orthorhombic W₃NiB₃ [Cmcm, orthorhombic] (structure optimized with r2SCAN, axes chosen so that c > b > a) was studied in r2SCAN with spin–orbit coupling, where its product ρλ of resistivity and mean free path (constant mean free path, along a) equals 16.4 ×10⁻¹⁶ Ω m², its product ρλ of resistivity and mean free path (constant mean free path, along b) equals 14.1 ×10⁻¹⁶ Ω m², its product ρλ of resistivity and mean free path (constant mean free path, along c) equals 17.5 ×10⁻¹⁶ Ω m² and its product ρλ of resistivity and mean free path (constant mean free path, from the conductivity's mean over directions) equals 15.9 ×10⁻¹⁶ Ω m².

Within r²SCAN, hexagonal LuRh₃B₂ [P6/mmm, hexagonal] (remark: not checked against measurements) is found to have a product ρλ of resistivity and mean free path (constant mean free path, along a) of 31.3 ×10⁻¹⁶ Ω m², a product ρλ of resistivity and mean free path (constant mean free path, along c) of 5.73 ×10⁻¹⁶ Ω m² and a product ρλ of resistivity and mean free path (constant mean free path, averaged over directions) of 12.6 ×10⁻¹⁶ Ω m².

tetragonal Ni₈Bi₈SI [P4, tetragonal] (crystal structure from r2SCAN) was studied in LAK, where its product ρλ of resistivity and mean free path (constant mean free path, along a) equals 73.2 ×10⁻¹⁶ Ω m², its product ρλ of resistivity and mean free path (constant mean free path, along c) equals 12.9 ×10⁻¹⁶ Ω m² and its product ρλ of resistivity and mean free path (constant mean free path, from the conductivity's mean over directions) equals 28.5 ×10⁻¹⁶ Ω m².

HfMo2 [Fd-3m] was studied in PBEsol (remark: not checked against measurements), where its product ρλ of resistivity and mean free path (constant mean free path) equals 11.5 ×10⁻¹⁶ Ω m².

tetragonal YNiB₄ [I4/mmm, tetragonal] (crystal structure from r2SCAN) was studied in r²SCAN, where its product ρλ of resistivity and mean free path (constant mean free path, along a) equals 23.1 ×10⁻¹⁶ Ω m², its product ρλ of resistivity and mean free path (constant mean free path, along c) equals 21.3 ×10⁻¹⁶ Ω m² and its product ρλ of resistivity and mean free path (constant mean free path, from the conductivity's mean over directions) equals 22.5 ×10⁻¹⁶ Ω m².

ThCr2Si2-type LaIr₂Si₂ (crystal structure from r2SCAN) was studied in PBEsol, where its product ρλ of resistivity and mean free path (constant mean free path, along a) equals 26.1 ×10⁻¹⁶ Ω m², its product ρλ of resistivity and mean free path (constant mean free path, along c) equals 11.6 ×10⁻¹⁶ Ω m² and its product ρλ of resistivity and mean free path (constant mean free path, from the conductivity's mean over directions) equals 18.4 ×10⁻¹⁶ Ω m².

Within LAK, trigonal YAl₂Si₂ [P-3m1, trigonal] (crystal structure from r2SCAN) is found to have a product ρλ of resistivity and mean free path (constant mean free path, along a) of 12.5 ×10⁻¹⁶ Ω m², a product ρλ of resistivity and mean free path (constant mean free path, along c) of 110 ×10⁻¹⁶ Ω m² and a product ρλ of resistivity and mean free path (constant mean free path, from the conductivity's mean over directions) of 17.8 ×10⁻¹⁶ Ω m².

L10 TiGa [P4/mmm, tetragonal] (crystal structure from r2SCAN) was studied in PBEsol, where its product ρλ of resistivity and mean free path (constant mean free path, along a) equals 8.60 ×10⁻¹⁶ Ω m², its product ρλ of resistivity and mean free path (constant mean free path, along c) equals 12.2 ×10⁻¹⁶ Ω m² and its product ρλ of resistivity and mean free path (constant mean free path, from the conductivity's mean over directions) equals 9.53 ×10⁻¹⁶ Ω m².

Within LAK, CaRh2Ge2 [I4/mmm] (remark: not checked against measurements) is found to have a product ρλ of resistivity and mean free path (constant mean free path, along a) of 21.6 ×10⁻¹⁶ Ω m², a product ρλ of resistivity and mean free path (constant mean free path, along c) of 14.2 ×10⁻¹⁶ Ω m² and a product ρλ of resistivity and mean free path (constant mean free path, averaged over directions) of 18.4 ×10⁻¹⁶ Ω m².

Within LAK, cubic Lu₃SnC [Pm-3m, cubic] (crystal structure from r2SCAN) is found to have a product ρλ of resistivity and mean free path (constant mean free path) of 21.2 ×10⁻¹⁶ Ω m².

Within r²SCAN, orthorhombic Lu₂Ni₂In [Cmmm, orthorhombic] (r2SCAN-optimized geometry with lattice parameters c < a < b) is found to have a product ρλ of resistivity and mean free path (constant mean free path, along a) of 9.66 ×10⁻¹⁶ Ω m², a product ρλ of resistivity and mean free path (constant mean free path, along b) of 28.9 ×10⁻¹⁶ Ω m², a product ρλ of resistivity and mean free path (constant mean free path, along c) of 11.4 ×10⁻¹⁶ Ω m² and a product ρλ of resistivity and mean free path (constant mean free path, from the conductivity's mean over directions) of 13.3 ×10⁻¹⁶ Ω m².

monoclinic La₃RuI₃ [P2₁/m, monoclinic] (r²SCAN geometry, b < a < c setting) was studied in PBEsol (remark: without dispersion, so weakly bound layers or chains may lie too far apart; its Fermi surface is small, so slight doping could change this greatly; it has a gap, or nearly one, in some functional, so may be no metal), where its product ρλ of resistivity and mean free path (constant mean free path, from the conductivity's mean over directions) equals 170 ×10⁻¹⁶ Ω m².